r²SCAN run on rock-salt CsF (Fm-3m), +0.8% uniaxial strain along [001] finished: volumetric mass density = 4.616 g/cm^3, mean NN distance = 3.002 Å, minimum distance from F to its nearest neighbors = 3.002 Å, longest F bond length in the first coordination shell = 3.031 Å, mean transverse strain ε_trans = -0.154 % [measured: unstrained CsF (Fm-3m): density = 4.6 g/cm³]
r²SCAN run on LiZrIn6 (P4/mmm) finished: volumetric mass density = 7.304 g/cm^3, mean NN distance = 3.144 Å, unit-cell parameter a = 6.351 Å, unit-cell edge length c = 4.436 Å, Li-site bond length averaged over the 12 nearest neighbours = 3.148 Å
r²SCAN run on Hf3AuCu2 (P4/mmm, tetragonal) finished: volumetric mass density = 13.56 g/cm^3, mean NN distance = 2.805 Å, unit-cell parameter a = 3.250 Å, unit-cell edge length c = 9.965 Å, Au-site bond length averaged over the 14 nearest neighbours = 3.105 Å
r²SCAN run on La3YSc4Sb4 (I4mm, tetragonal) finished: volumetric mass density = 5.795 g/cm^3, mean NN distance = 3.128 Å, unit-cell parameter a = 6.311 Å, unit-cell edge length c = 16.87 Å, mean separation ⟨d⟩ between yttrium and its 5 closest neighbors = 3.282 Å, mean separation ⟨d⟩ between lanthanum and its 5 closest neighbors = 3.292 Å
r²SCAN run on BeAg2SnO4 (I-4) finished: volumetric mass density = 6.538 g/cm^3, mean NN distance = 1.869 Å, unit-cell parameter a = 5.052 Å, unit-cell edge length c = 8.109 Å, Sn-site bond length averaged over the 4 nearest neighbours = 1.961 Å
r2SCAN+rVV10 run on AuGaTe2 (P3m1, trigonal) finished: volumetric mass density = 7.572 g/cm^3, mean NN distance = 2.577 Å, unit-cell parameter a = 4.075 Å, unit-cell edge length c = 15.91 Å, Au-site bond length averaged over the 4 nearest neighbours = 2.676 Å
r²SCAN run on Nb3WSn2 (Amm2) finished: volumetric mass density = 10.41 g/cm^3, mean NN distance = 2.852 Å, unit-cell parameter a = 4.954 Å, unit-cell parameter b = 4.952 Å, unit-cell edge length c = 9.104 Å, W-site bond length averaged over the 14 nearest neighbours = 3.088 Å
r²SCAN run on InB3N4 (P-43m, cubic) finished: volumetric mass density = 5.228 g/cm^3, mean NN distance = 1.711 Å, unit-cell parameter a = 4.012 Å, mean separation ⟨d⟩ between boron and its 4 closest neighbors = 1.674 Å, mean separation ⟨d⟩ between indium and its 4 closest neighbors = 1.969 Å
r²SCAN run on CdO (Fm-3m, cubic) finished: volumetric mass density = 8.088 g/cm^3, mean NN distance = 2.362 Å, unit-cell parameter a = 4.724 Å, shortest interatomic distance involving Cd = 2.362 Å [measured: density = 8.2386 g/cm³ (monteponite, X-ray), a = 4.69 Å (sodium chloride structure, 298 K)]
HSE06 run on Mg4ZnO5 (I4/m) finished: volumetric mass density = 4.299 g/cm^3, mean NN distance = 2.093 Å, unit-cell parameter a = 6.669 Å, unit-cell edge length c = 4.214 Å, Mg-site bond length averaged over the 6 nearest neighbours = 2.103 Å
PBEsol run on La4Al2O (I4/mmm) finished: volumetric mass density = 5.427 g/cm^3, mean NN distance = 2.734 Å, unit-cell parameter a = 4.861 Å, unit-cell edge length c = 16.20 Å, Al-site bond length averaged over the 9 nearest neighbours = 3.351 Å
r2SCAN+rVV10 run on CdZnTe2 (P3m1, trigonal) finished: volumetric mass density = 5.354 g/cm^3, mean NN distance = 2.675 Å, unit-cell parameter a = 4.463 Å, unit-cell edge length c = 15.57 Å, Cd-site bond length averaged over the 4 nearest neighbours = 2.947 Å
r²SCAN run on Rb2SnCd2Te4 (C2/m, monoclinic) finished: volumetric mass density = 5.124 g/cm^3, mean NN distance = 3.067 Å, unit-cell parameter a = 17.25 Å, unit-cell parameter b = 4.661 Å, unit-cell edge length c = 8.753 Å, lattice angle β of the conventional cell = 109.3 degrees
r²SCAN run on LiAuAl2S4 (I-4, tetragonal) finished: volumetric mass density = 3.957 g/cm^3, mean NN distance = 2.313 Å, unit-cell parameter a = 5.583 Å, unit-cell edge length c = 10.39 Å, Au-site bond length averaged over the 4 nearest neighbours = 2.519 Å
PBEsol run on Ge2Sn2S3Se (Cm, monoclinic) finished: volumetric mass density = 5.228 g/cm^3, mean NN distance = 2.676 Å, unit-cell parameter a = 13.39 Å, unit-cell parameter b = 3.942 Å, unit-cell edge length c = 6.810 Å, lattice angle β of the conventional cell = 99.57 degrees
r²SCAN run on MgZn3S2Se2 (R-3m, rhombohedral) finished: volumetric mass density = 5.144 g/cm^3, mean NN distance = 2.598 Å, unit-cell parameter a = 3.697 Å, unit-cell edge length c = 36.20 Å, Zn-site bond length averaged over the 6 nearest neighbours = 2.614 Å
r²SCAN run on In2Al2N3As (Pmm2, orthorhombic) finished: volumetric mass density = 5.421 g/cm^3, mean NN distance = 2.060 Å, unit-cell parameter a = 3.419 Å, unit-cell parameter b = 3.585 Å, unit-cell edge length c = 10.01 Å, As-site bond length averaged over the 4 nearest neighbours = 2.463 Å
r²SCAN run on CaSnN2 (I-42d, tetragonal) finished: volumetric mass density = 4.914 g/cm^3, mean NN distance = 2.155 Å, unit-cell parameter a = 5.647 Å, unit-cell edge length c = 7.917 Å, Ca-site bond length averaged over the 4 nearest neighbours = 2.403 Å
r²SCAN run on BaLu2As2 (I4/mmm, tetragonal) finished: volumetric mass density = 7.252 g/cm^3, mean NN distance = 2.996 Å, unit-cell parameter a = 4.567 Å, unit-cell edge length c = 13.99 Å, Lu-site bond length averaged over the 4 nearest neighbours = 2.814 Å
r²SCAN run on Mg2SSe (I-42d, tetragonal) finished: volumetric mass density = 2.726 g/cm^3, mean NN distance = 2.483 Å, unit-cell parameter a = 5.798 Å, unit-cell edge length c = 11.57 Å, shortest interatomic distance involving Mg = 2.456 Å
r²SCAN run on half-Heusler ZrPdGe finished: volumetric mass density = 7.775 g/cm^3, mean NN distance = 2.657 Å, unit-cell parameter a = 6.135 Å, Zr-site bond length averaged over the 4 nearest neighbours = 2.657 Å
r²SCAN run on Li2Mg2AsP (P-4m2, tetragonal), (2+2) SL finished: volumetric mass density = 2.504 g/cm^3, mean NN distance = 2.621 Å, unit-cell parameter a = 4.290 Å, unit-cell edge length c = 12.14 Å, mean separation ⟨d⟩ between arsenic and its 8 closest neighbors = 2.645 Å, mean separation ⟨d⟩ between phosphorus and its 8 closest neighbors = 2.610 Å
r²SCAN run on Co2Si2Ge (P-3m1, trigonal) finished: volumetric mass density = 6.687 g/cm^3, mean NN distance = 2.266 Å, unit-cell parameter a = 3.899 Å, unit-cell edge length c = 4.654 Å, Si-site bond length averaged over the 11 nearest neighbours = 2.561 Å
r²SCAN run on La2CoGe (R3m, rhombohedral) finished: volumetric mass density = 5.774 g/cm^3, mean NN distance = 2.725 Å, unit-cell parameter a = 4.202 Å, unit-cell edge length c = 23.10 Å, Ge-site bond length averaged over the 3 nearest neighbours = 2.426 Å
r²SCAN run on NiAuTe (P4/nmm, tetragonal) finished: volumetric mass density = 11.44 g/cm^3, mean NN distance = 2.672 Å, unit-cell parameter a = 4.300 Å, unit-cell edge length c = 6.016 Å, Au-site bond length averaged over the 10 nearest neighbours = 2.900 Å
HSE06 run on GaAlPSb (P2221, orthorhombic) finished: volumetric mass density = 4.225 g/cm^3, mean NN distance = 2.471 Å, unit-cell parameter a = 5.796 Å, unit-cell parameter b = 5.830 Å, unit-cell edge length c = 5.803 Å, mean separation ⟨d⟩ between gallium and its 4 closest neighbors = 2.521 Å
r²SCAN run on Zn2SnO4 (I-42d, tetragonal) finished: volumetric mass density = 5.850 g/cm^3, mean NN distance = 1.962 Å, unit-cell parameter a = 7.292 Å, unit-cell edge length c = 6.694 Å, Sn-site bond length averaged over the 4 nearest neighbours = 1.970 Å [measured: Zn2SnO4 (spinel, Fd-3m): density = 6.393 g/cm³ (X-ray density)]
HSE06 run on HgAsAlSeTe3 (P1, triclinic) finished: volumetric mass density = 5.556 g/cm^3, mean NN distance = 2.540 Å, unit-cell parameter a = 5.686 Å, unit-cell parameter b = 6.411 Å, unit-cell edge length c = 7.084 Å, As-site bond length averaged over the 4 nearest neighbours = 2.824 Å
r2SCAN+D3(BJ) run on In2HfN2 (R-3m, rhombohedral) finished: volumetric mass density = 8.355 g/cm^3, mean NN distance = 2.343 Å, unit-cell parameter a = 3.245 Å, unit-cell edge length c = 28.52 Å, In-site bond length averaged over the 3 nearest neighbours = 2.550 Å
r²SCAN run on ilmenite-type CaPbO3 finished: volumetric mass density = 6.783 g/cm^3, mean NN distance = 2.183 Å, unit-cell parameter a = 5.711 Å, unit-cell edge length c = 15.36 Å, Ca-site bond length averaged over the 6 nearest neighbours = 2.373 Å
r²SCAN run on MgZnO2 (P3m1, trigonal) finished: volumetric mass density = 4.273 g/cm^3, mean NN distance = 1.972 Å, unit-cell parameter a = 3.262 Å, unit-cell edge length c = 5.130 Å, shortest interatomic distance involving Zn = 1.982 Å
r²SCAN run on rocksalt ScSe (Fm-3m, cubic), +1% biaxial strain parallel to (001) finished: volumetric mass density = 4.968 g/cm^3, mean NN distance = 2.724 Å, minimum distance from Sc to its nearest neighbors = 2.724 Å, longest Sc bond length in the first coordination shell = 2.757 Å, perpendicular strain ε⊥ along the (001) normal = -0.222 %